First-principles data

Formula & System & Functional & Remark & ⁶⁷Zn NQCC (C_Q) [MHz] & Quadrupolar asymmetry parameter η$_Q$ \\
\hline
amorphous InGaZnO4 of low density (5.53 g/cm³) & Zn atom (bonded to 4 O at 1.87 to 2.02 Å), defect-free, quenched sample 1 & r2SCAN & such values missed their lab check; a learned potential made the glass & -19.0 & 0.52 \\